At the GGA-PBEsol level, a (110)-oriented surface of NbWC2 (space group No. 123) (8.8 Å film) shows a surface energy σ of 1.53 J/m².

According to r²SCAN, a (11-20)-oriented surface of BaYbPBr (space group No. 160) (6.7 Å film) (remark: doubtful: it includes the strain energy of another functional's geometry) has a surface energy σ of 0.71 J/m².

At the GGA-PBE level, a (11-20)-oriented surface of Ga2AsSb (space group No. 156) (4.2 Å film) shows a surface energy σ of 0.33 J/m².

At the DFT-LDA level, a (11-20)-oriented surface of GaAlPSb (space group No. 160) (8.3 Å film) (remark: doubtful: it includes the strain energy of another functional's geometry) shows a surface energy σ of 0.75 J/m².

According to GGA-PBEsol, the (11-20) surface of Nb4C3 (space group R3m) (7.8 Å film) has a surface energy σ of 3.46 J/m².

According to PET-MAD-S 1.6 (machine-learned potential), the (010) surface of Nb2O5 (space group Pmmn) (12.9 Å film) has a surface energy σ of 0.77 J/m².

At the MACE-MPA-0 (machine-learned potential) level, a (110)-oriented surface of Cu3Zn (space group No. 47) (4.2 Å film) shows a surface energy σ of 1.02 J/m².

According to MACE-MPA-0 (machine-learned potential), the (010) surface of Au2O3 (space group Fdd2) (12.8 Å film) has a surface energy σ of 0.96 J/m².

At the SevenNet-0 (machine-learned potential) level, a (101)-oriented surface of Ni2B (space group No. 140) (6.5 Å film) shows a surface energy σ of 1.94 J/m².

According to GGA-PBEsol, the (010) surface of TiO2-II (space group Pbcn) (11.0 Å film) has a surface energy σ of 1.01 J/m². When TiO2 (rutile, P42/mnm) is measured, the mean surface energy is 2.2 J/m² (surface enthalpy).

According to MACE-MPA-0 (machine-learned potential), the (001) surface of MoAl12 (space group Im-3) (11.3 Å film) has a surface energy σ of 1.25 J/m².

At the DFT-LDA level, the (100) surface of AuTlSe2 (space group I-4m2) (3.7 Å film) (remark: doubtful: it includes the strain energy of another functional's geometry) shows a surface energy σ of 0.35 J/m².

According to DFT-LDA, a (10-10)-oriented surface of 2H-ZnSe (10.5 Å film) (remark: doubtful: it includes the strain energy of another functional's geometry) has a surface energy σ of 0.52 J/m². Experimentally, ZnSe (F-43m) has a surface energy of 0.6 J/m² ((110) face, fracture energy, fracture experiments).

At the GGA-PBEsol level, the (101) surface of θ-Al2Cu (space group I4/mcm) (9.5 Å film) (remark: doubtful: it includes the strain energy of another functional's geometry) shows a surface energy σ of 1.50 J/m².

At the PET-MAD-S 1.6 (machine-learned potential) level, a (110)-oriented surface of HfSnS4 (space group No. 74) (7.7 Å film) shows a surface energy σ of 0.52 J/m².

At the DFT-LDA level, a (010)-oriented surface of Ta2NbCN2 (space group No. 38) (18.2 Å film) shows a surface energy σ of 3.82 J/m².